Simulation summary

a SrMg₂InGe(1 0 0) slab (space group No. 107) (t_film = 4.5 Å) was studied in PBEsol, where its work function equals 3.21 eV.

V₆RhCu (space group No. 200) was studied in PBEsol, where its density of states within about 0.4 eV of the Fermi level equals 1.063 states/eV per atom.